Li3O5SbZn (#8), element: Sb by PBEsol, harmonic => root-mean-square displacement of Sb along one axis at 298 K by PBEsol 0.063 Å
Li3YSb2 (P-3m1), element: Sb by PBEsol, harmonic => root-mean-square displacement of Sb along one axis at 298 K by PBEsol 0.091 Å
RhRuSb2 (#14), element: Sb by PBEsol, harmonic => root-mean-square displacement of Sb along one axis at 298 K by PBEsol 0.064 Å
LiGaGe-type lithium zinc antimonide, element: Sb by PBEsol, harmonic => root-mean-square displacement of Sb along one axis at 298 K by PBEsol 0.101 Å
MgRhRuSb (#129), element: Sb by PBEsol, harmonic => root-mean-square displacement of Sb along one axis at 298 K by PBEsol 0.060 Å
PdSbZr (#186), element: Sb by PBEsol, harmonic => root-mean-square displacement of Sb along one axis at 298 K by PBEsol 0.081 Å
Zn2AlSbN4 (I-4), element: Sb by PBEsol, harmonic => root-mean-square displacement of Sb along one axis at 298 K by PBEsol 0.060 Å